Task: estimate the r2SCAN result for Ti4CoRh in #123.
Answer: ε2 at 0.5 eV excluding the intraband (Drude) term 64, ε2 at 0.75 eV excluding the intraband (Drude) term 43, ε2 at 1 eV excluding the intraband (Drude) term 36, ε2 at 1.25 eV excluding the intraband (Drude) term 36, ε2 at 1.5 eV excluding the intraband (Drude) term 29 and ε2 at 2 eV excluding the intraband (Drude) term 33

Q: What does r²SCAN+U+rVV10 give for W4PCl11 in #1?
A: The modulus of elasticity in shear is 8.4 GPa, the modulus of elasticity in tension is 21.7 GPa, the Poisson's ratio is 0.29, the theoretical density is 4.82 g cm⁻³, the hydrostatic bulk modulus is 15.9 GPa and the universal anisotropy index A^U is 5.9.

Task: estimate the r²SCAN+rVV10 result for Tl3YAc2Te6 in C2/m.
Answer: E_f -1.29 eV atom⁻¹

Task: estimate the r2SCAN result for YPdIn5 in #123.
Answer: plasma energy 5.62 eV, root-mean-square Fermi velocity 8.74 ×10⁵ m/s, λ × ρ0 14.2 ×10⁻¹⁶ Ω m², minimum plasma energy ħω_p 4.17 eV, maximum plasma frequency 6.22 eV and resistivity scaling figure of merit ρλ for the best axis 11.8 ×10⁻¹⁶ Ω m²

Task: estimate the r2SCAN result for the 121Sb Mössbauer parameters of K2SbF5 in #14.
Answer: δIS (Sb, rel. to InSb) -4.89 mm/s, eQV_zz(Sb) 13.11 mm/s, Vzz at the Sb nucleus -29.9 ×10²¹ V/m² and EFG asymmetry parameter η at the Sb site 0.11

Task: estimate the r²SCAN+U result for Mn3Si3O10 in C2/c.
Answer: convex hull distance ΔE_hull 71 meV/atom and theoretical density 3.61 g cm⁻³

Task: estimate the r2SCAN result for BaZr(AsO4)2 in #147.
Answer: Vzz at the Ba nucleus 0.71 ×10²¹ V/m², EFG asymmetry parameter η at the Ba site 0.00, magnitude of CQ(Ba) 4.06 MHz, highest zero-field quadrupole resonance frequency of the Ba nuclei 2.03 MHz, Vzz at the Zr nucleus -5.29 ×10²¹ V/m² and EFG asymmetry parameter η at the Zr site 0.00

Q: What does r²SCAN+rVV10 give for C5H5N3O4 in #14?
A: The N 2p electron count per atom (filled states) is 2.9 and the DOS-weighted average of E − E_VBM over occupied N 2p states is -5.83 eV.

Q: What does r2SCAN give for Mg3Ni2In7 in Cmmm?
A: The Ni 3d partial density of states at the Fermi level per eV per Ni atom is 0.47, the In 5s partial density of states at the Fermi level per eV per In atom is 0.11 and the In 5p partial density of states at the Fermi level per eV per In atom is 0.36.

Task: estimate the r2SCAN result for ScNiRhSi2 in #119.
Answer: color coordinate L* 77, redness (a*) 3, yellowness (b*) 8 and C* (CIELAB color) 8

Task: estimate the r2SCAN result for LiAmSiO4 in P21/c.
Answer: convex hull distance ΔE_hull 12 meV/atom, cohesive energy 5.85 eV atom⁻¹, theoretical density 6.37 g cm⁻³ and formation energy with SOC -3.024 eV atom⁻¹

Task: estimate the r2SCAN result for Ir2Ga3 in #164.
Answer: DOS at EF with SOC 0.55 per eV per atom

Task: estimate the r2SCAN result for CuCrZrS4 in #10.
Answer: mean atoms-in-molecules (AIM) basin volume for Cu 11.3 Å³, mean atoms-in-molecules (AIM) basin volume for Cr 9.7 Å³, mean atoms-in-molecules (AIM) basin volume for Zr 12.3 Å³ and mean atoms-in-molecules (AIM) basin volume for S 23.8 Å³

Q: What does r2SCAN give for TeSO4 in Ima2?
A: The O 2p electron count per atom (filled states) is 4.8 and the DOS-weighted average of E − E_VBM over occupied O 2p states is -3.67 eV.

Q: What does r2SCAN give for V2Ru3Ir3 in Pm?
A: The bulk modulus is 321 GPa.

Task: estimate the r²SCAN+rVV10 result for C6H6N2OS2 in #4.
Answer: modulus of elasticity in shear 4.8 GPa, modulus of elasticity in tension 13.0 GPa, Poisson's ratio 0.34, theoretical density 1.64 g cm⁻³, hydrostatic bulk modulus 13.1 GPa and universal anisotropy index A^U 2.9